Computed values

dimer-reconstructed clean (100) surface of silicon, p(2×2) with buckled dimers, etch step CCl4(g) → CCl (on 3 Si) + 3 Cl (each on 1 Si), with the surface's Si-Si parted (CCl4 breaking its C-Cl bond), lateral cell area of 1.18 nm²; r2SCAN+rVV10; ΔZPE‡ (relative to the start of the reaction path) -0.01 eV; ZPE correction to the transition-state energy (vs. separated reactants) -0.01 eV; change in zero-point energy from the separated reactants to the product 0.00 eV